Simulation summary

[r2SCAN+rVV10] orthorhombic ZrTi2Ni intermetallic in Cmcm: r2SCAN+rVV10 work of adhesion to GaN(10−10) = 3.27 J m⁻², specific interfacial energy σ with the (10−10) face of GaN calculated using r2SCAN+rVV10 = 1.15 J m⁻², r2SCAN+rVV10 wetting ratio with GaN(10−10) = 0.70